Calculated properties

[SevenNet-0 (machine-learned potential)] B3 Cr2 W1 in Amm2, #38: volume per atom = 9 Å³ per atom